## the reaction RuH(PF2)(PF3)2* → RuH(PF2)(PF3)* + PF3* on Ru(0001)
RPBE//rev-vdW-DF2 results
remark: an earlier saddle may be higher
ETS − EIS, with the adsorbed reactant as initial state: 1.00 eV

## H-transfer step from adsorbed CH2C(C)O to the Mo(111) surface, CH2C(C)O* → CHC(C)O* + H*
RPBE//rev-vdW-DF2 results
ETS − EIS, with the adsorbed reactant as initial state: 1.10 eV

## cyclo[CCH2CH2CH(O)CHCH2CH2CH]_ads → cyclo[CCH(O)CH2CH2CCHCH2CH2]_ads + H_ads at the rhodium (111) surface
RPBE//rev-vdW-DF2 results
ETS − EIS, with the adsorbed reactant as initial state: 0.26 eV

## H-transfer step from adsorbed CH2CHCH to the Ir(211) surface, CH2CHCH* → CH2CHC* + H*
r2SCAN+rVV10//rev-vdW-DF2 results
remark: the same calculation in rev-vdW-DF2 missed its lab check
ETS − EIS, with the adsorbed reactant as initial state: 0.84 eV